DFT results

At the rev-vdW-DF2 level, an ordered monolayer of the phosphonic acid C8H19O3P (R-PO(OH)2 → RPO3H* + ½ H2, R = octyl) on pristine Cu(110) (4.46 molecules per nm², 2 per cell) shows a number of gauche defects in the tails of 0 per cell, a mean number of adsorbate–substrate bonds of 2.5 per molecule and a mean molecule–substrate oxygen–copper bond distance of 2.02 angstrom.